First-principles data

According to ωB97M-V//ωB97X-D3(BJ), the gas-phase protolysis SiH3N(CH3)2 + (CH3)2NNH2 → SiH2(N(CH3)2)(NHN(CH3)2) + H2 (remark: this method missed its lab check on activation energies) has an enthalpy barrier at 298 K with respect to the free reactants on the singlet potential energy surface of 139.9 kJ/mol.
At the RPBE on r2SCAN geometries level, antimony replacing niobium (SbNb) in hexagonal NbB2 (P6/mmm, #191) (remark: not checked against measurements) shows a Sb impurity formation energy, referenced to bulk Sb and bulk Nb of 7.24 eV.